According to TASK, an O vacancy near the interface of amorphous Al2O3 on SnO(001) (0.8 Å into the amorphous Al2O3 from interface 2, at a site bonded to 2 Al) (remark: one site in one model; a metastable level in HSE06; includes a wider rearrangement of the stack; not converged with the cell's size; a lower structure may be missing; the same calculation in HSE06 missed its lab check) has an energy of the +2/+1 transition level relative to the valence-band edge of SnO of 0.41 eV.